Ga5AlP4Sb2 [Pmm2, no. 25], +1.5% (001) biaxial strain, out-of-plane dimension fixed by r²SCAN => E(ε) − E(0) 5.281 meV/atom, average of the two in-plane principal stresses (tension taken as positive) 2.381 GPa
BaPdGe3 [I4mm, no. 107], uniaxial strain ε = -1% along [110] by MS0 => density of states within about 0.2 eV of the Fermi energy 0.372 states/eV per atom, E(ε) − E(0) 0.225 meV/atom, σ_uniaxial (tensile > 0) -0.680 GPa
Cu2CaGeS2Te2 [Fmm2] by HSE06 => calculated band gap 1.94 eV
CdZn4O5 [R3m, no. 160], +3% (0001) biaxial strain, out-of-plane dimension fixed by DD-r2SCANH => calculated minimum direct band gap 2.208 eV